DFT results

## amorphous InGaZnO_x (In/Ga/Zn molar ratio 1/3/6), O atom (bonded to 1 Ga and 3 Zn; 2.24 Å from the defect) at an O vacancy holding two H (charge 0; as two H on metals; the missing O was bonded to 1 Ga and 3 Zn; nearest metals Ga at 1.9 Å, Zn at 2.0 Å, Zn at 2.0 Å, Zn at 2.3 Å and Ga at 3.4 Å)
LAK on r2SCAN geometries results
remark: such values missed their lab check; a learned potential made the glass
¹⁷O quadrupole coupling C_Q (eQV_zz/h): 1.79 MHz

## amorphous InGaZnO4 (cooled at 3 K/ps), O atom (bonded to 1 In, 1 Ga and 1 Zn; 2.86 Å from the defect) at an O vacancy holding one H (charge -1; as H on metal; the missing O was bonded to 1 In, 1 Ga and 2 Zn; nearest metals Ga at 1.7 Å, Zn at 1.9 Å, In at 2.4 Å, Zn at 2.5 Å and Ga at 3.5 Å)
DFT-r2SCAN results
remark: such values missed their lab check; a learned potential made the glass; it may ionize in a larger cell; metals trap two of the electrons, and in HSE06 such forms are almost never as stable as charge +1
¹⁷O quadrupole coupling C_Q (eQV_zz/h): 4.73 MHz
asymmetry parameter of the nuclear quadrupole interaction: 0.54

## amorphous In-Zn-O with In:Zn = 1:3, O atom (bonded to 1 In and 2 Zn; to 1 In and 3 Zn without the defect; 3.18 Å from the defect) at an O vacancy (charge +2; the missing O was bonded to 1 In and 3 Zn; nearest metals Zn at 1.9 Å, In at 2.6 Å, Zn at 2.7 Å, Zn at 2.7 Å and Zn at 3.1 Å)
LAK on r2SCAN geometries results
remark: such values missed their lab check; a learned potential made the glass
¹⁷O quadrupole coupling C_Q (eQV_zz/h): -4.44 MHz

## amorphous In-Ga-O with In:Ga = 1:1, O atom (bonded to 3 Ga at 1.81 to 2.05 Å), defect-free, quenched sample 1
DFT-r2SCAN results
remark: such values missed their lab check; a learned potential made the glass
¹⁷O quadrupole coupling C_Q (eQV_zz/h): 4.99 MHz
asymmetry parameter of the nuclear quadrupole interaction: 0.55

## amorphous InGaZnO_x (In/Ga/Zn molar ratio 3/1/2), O atom (bonded to 3 In and 1 Zn; 3.30 Å from the defect) at interstitial H (charge +1; as a hydroxyl; nearest metals In at 2.6 Å, In at 2.7 Å, In at 2.8 Å, Ga at 2.8 Å and In at 2.9 Å)
LAK on r2SCAN geometries results
remark: such values missed their lab check; a learned potential made the glass
¹⁷O quadrupole coupling C_Q (eQV_zz/h): -0.99 MHz

## amorphous InGaZnO_x (In/Ga/Zn molar ratio 3/2/1), O atom (bonded to 2 In and 1 Ga; 3.30 Å from the defect) at interstitial H (charge +1; as a hydroxyl; nearest metals In at 2.4 Å, In at 2.6 Å, Ga at 2.6 Å, Ga at 2.6 Å and Zn at 2.7 Å)
DFT-r2SCAN results
remark: such values missed their lab check; a learned potential made the glass
¹⁷O quadrupole coupling C_Q (eQV_zz/h): 4.85 MHz
asymmetry parameter of the nuclear quadrupole interaction: 0.76

## amorphous In-Zn-O with In:Zn = 1:1, O atom (bonded to 3 In and 2 Zn; to 2 In and 2 Zn without the defect; 3.83 Å from the defect) at an O vacancy (charge +2; the missing O was bonded to 3 In and 1 Zn; nearest metals Zn at 2.1 Å, In at 2.2 Å, In at 2.5 Å, In at 2.7 Å and Zn at 3.4 Å)
DFT-r2SCAN results
remark: such values missed their lab check; a learned potential made the glass
¹⁷O quadrupole coupling C_Q (eQV_zz/h): -2.59 MHz
asymmetry parameter of the nuclear quadrupole interaction: 0.55

## amorphous In-Ga oxide (In:Ga = 3:1), O atom (neighbours Ga at 1.88 Å (which has 5 O), In at 2.13 Å (4 O), In at 2.15 Å (7 O); 3.18 Å from the defect) at interstitial H (charge -1; as H on metal; nearest metals In at 1.8 Å, In at 2.0 Å, Ga at 3.3 Å, Ga at 3.4 Å and Ga at 3.5 Å)
DFT-r2SCAN results
remark: such values missed their lab check; a learned potential made the glass; usually not the lowest form at this charge; includes a lasting rearrangement of the glass
¹⁷O quadrupole coupling C_Q (eQV_zz/h): 5.05 MHz
asymmetry parameter of the nuclear quadrupole interaction: 0.27